Computed values

compound, functional, formation energy referenced to the atom in crystalline Si [eV], energy difference for the hop (final minus initial) [eV]
"O–Si(IV)–O pathway for silicon migration at the interface between (110) silicon and SiO₂ at a strain of -0.1% (model A, around site 8, 129° and 153° Si–O–Si angles)", "HSE06 (VASP, on a learned potential's structure)", 3.78, 2.41